First-principles data

La2Ir3NiP4 in P-4m2, no. 115, V_{La}^{0}, 40-atom cell, from the pure elements | PBEsol | formation energy: 5.12 eV
Co5Ga in C2/m, no. 12 | MACE-MPA-0 (machine-learned potential) | bulk modulus: 175 GPa